Computed values

With optB86b-vdW, we obtain for Ca$_{3}$AuIn$_{3}$SiGe (space group P$\bar{6}$, #174) (remark: doubtful: it includes the strain energy of another functional's geometry) a ΔH$_{mix}$ relative to Ca$_{3}$AuIn$_{3}$Ge$_{2}$ (P$\bar{6}$2m) and Ca$_{3}$AuIn$_{3}$Si$_{2}$ (P$\bar{6}$2m) of 0.129 meV atom⁻¹.